Calculated properties

Compound, System, Theory, Remark, Magnetic moment within the Cl's atomic spheres (at 10.3 fs) [μB], Magnetic moment within the Cl's atomic spheres (at 19.3 fs) [μB], Magnetic moment within the Cl's atomic spheres (at 29.8 fs) [μB], Magnetic moment within the Cl's atomic spheres (at 41.8 fs) [μB], Magnetic moment within the Cl's atomic spheres (at 55.3 fs) [μB], Magnetic moment within the Cl's atomic spheres (at 70.3 fs) [μB]
"a-HfO₂ dosed with 0.8 HCl per nm², starting from the bare surface", "recoil ejection of Cl from the surface, kick along the outward normal to the Cl atom, which has 1 Cl-Hf bond to the surface and is outermost, 1.19 nm² cell at 0 K, one trajectory after a recoil of 6.135 eV", r²SCAN molecular dynamics, a learned potential made the glass, 0.00, 0.00, 0.00, 0.00, 0.00, 0.00